First-principles data

At the r2SCAN meta-GGA level, PtGe<sub>3</sub>O<sub>8</sub> (C2/m, no. 12) shows an average volume per atom of 9.7 Å3/atom.